Simulation summary

β-Si3N4 in P63/m, Sc on Si's site, charge -1 by HSE06 (remark: its small supercell probably lowers the symmetry) -> on-site force constant of Sc along the softest direction 20.3 eV/Å², on-site force constant of Sc along the intermediate principal axis 25.4 eV/Å², on-site spring constant k_max of scandium in the direction of greatest stiffness 30.8 eV/Å²
monoclinic HfO2 in P21/c, Sc on Hf's site, charge -1 by PBEsol -> on-site force constant of Sc along the softest direction 14.4 eV/Å², on-site force constant of Sc along the intermediate principal axis 15.6 eV/Å², on-site spring constant k_max of scandium in the direction of greatest stiffness 15.9 eV/Å²